Within r2SCAN meta-GGA, Mg2Cu3Si [R-3m] (remark: metallic, and in good metals electrons carry most of the heat) is found to have a bulk over shear modulus of 1.51, a longitudinal sound speed of 6.28 km/s, a transverse sound speed of 3.72 km/s, a mean sound speed of 4.12 km/s, a Debye temperature of 510 K and a minimum lattice thermal conductivity of 1.3 W/(m K).

YbAuIn [P-62m] was studied in r2SCAN meta-GGA, where its reflectance (450 nm) equals 56 %, its reflectance (550 nm) equals 60 %, its reflectance (633 nm) equals 63 % and its reflectance (650 nm) equals 62 %.

Within r2SCAN meta-GGA, WRhPt3 [C2/c] is found to have a mean Bader charge (W) of 1.35 e, a mean Bader charge (Rh) of -0.06 e and a mean Bader charge (Pt) of -0.43 e.

Within r2SCAN meta-GGA, Hf2Cu3 [I4/mmm] is found to have a sizes of spin moments (with spin-orbit coupling, Hf) of 0.18 μB.

Within r2SCAN meta-GGA, KZnP3O9 [R3] is found to have an electrons per atom (filled shells, K 3p) of 6.0, a band centre from the valence band top (filled shells, K 3p) of -10.57 eV, an electrons per atom (filled shells, Zn 3d) of 10, a band centre from the valence band top (filled shells, Zn 3d) of -2.98 eV, an electrons per atom (filled shells, P 3p) of 1.1 and a band centre from the valence band top (filled shells, P 3p) of -5.48 eV.

Sc2IrAgC [P4/mmm] was studied in r2SCAN meta-GGA, where its interband ε2 (3 eV) equals 8.4 and its interband ε2 (5 eV) equals 7.8.

Ti6RhPt5 [C2/m] was studied in r2SCAN meta-GGA, where its electrons per atom (filled shells, Ti 3d) equals 2.8, its band centre from the Fermi level (filled shells, Ti 3d) equals -2.15 eV, its electrons per atom (filled shells, Rh 4d) equals 8.3, its band centre from the Fermi level (filled shells, Rh 4d) equals -2.95 eV, its electrons per atom (filled shells, Pt 5d) equals 8.9 and its band centre from the Fermi level (filled shells, Pt 5d) equals -4.22 eV.

Ta3Mn3C [I41md] was studied in r2SCAN meta-GGA, where its magnetisation equals 0.27 T and its spin polarisation at Fermi level equals 8 %.

Ra3Sc2AmO9 [P-3m1] was studied in r2SCAN meta-GGA, where its site moments (Am) equals 3.23 μB.

Hf6CoAl2 [P-62m] was studied in r2SCAN meta-GGA, where its reflectance (450 nm) equals 49 %, its reflectance (550 nm) equals 50 %, its reflectance (633 nm) equals 48 % and its reflectance (650 nm) equals 48 %.

Y3ScS4 [Cmmm] was studied in HSE06 hybrid DFT, where its theoretical band gap equals 0.00 eV.

YHfPd2 [R-3m] was studied in r2SCAN meta-GGA, where its field gradient Vzz (Y) equals -7.77 ×10²¹ V/m², its field gradient's asymmetry (Y) equals 0.00, its field gradient Vzz (Hf) equals 36.0 ×10²¹ V/m², its field gradient's asymmetry (Hf) equals 0.00, its quadrupole coupling size (Hf) equals 2936 MHz and its highest NQR line (Hf) equals 629 MHz.